Q: What does r²SCAN give for an I_{i} center in AlIr (Pm-3m, no. 221) (most stable site, I next to 2 Al and 4 Ir, host Al displaced off the lattice sites) (remark: the real crystal is probably full of vacancies, unlike this ideal one)?
A: The partial charge on iodine from Bader analysis is -0.36 e and the Bader atomic volume of iodine is 18.5 Å3.

Task: estimate the r²SCAN result for iodine trapped by the carbon vacancy in CTi (Fm-3m, no. 225) (I next to 6 Ti and 12 C).
Answer: partial charge on iodine from Bader analysis -0.51 e and Bader atomic volume of iodine 19.7 Å3

Q: What does r²SCAN give for I interstitial migration in SiTi (Pnma, no. 62) (at rest I takes a site of Si and pushes that atom out, at the highest saddle for diffusion along [100], I next to 6 Ti and 3 Si, host Si/Ti displaced off the lattice sites)?
A: The partial charge on iodine from Bader analysis is -0.79 e and the Bader atomic volume of iodine is 23.4 Å3.

Q: What does r²SCAN give for I trapped at a vacancy of Hf in HfN (Fm-3m) (I next to 6 N and 12 Hf)?
A: The partial charge on iodine from Bader analysis is -0.61 e and the Bader atomic volume of iodine is 21.4 Å3.

Q: What does r²SCAN on r²SCAN+rVV10 geometries give for an I atom (bonded to 3 Pt of the surface; one of 2 alike) of reacted SiH2I2 (split into SiH (on Pt), H (on Pt) and 2 × I (on Pt)) on pristine Pt(111) (coverage 0.94 per nm²) (remark: other products may be lower)?
A: The I Bader charge (ground state) is 0.08 e, the Bader charge of I with the core hole (hole charge included) is 0.19 e and the gain in QTAIM electron population of the adsorbate due to the core hole (exaggerates the charge transfer) is 0.92.